Calculated properties

1. Zr2MnSe4 in C2/m, No. 12, species: Si: r²SCAN −ΔE_rxn with Si(s) 0.51 eV per Si atom, weight gain in the first step of silicon uptake 1.8 %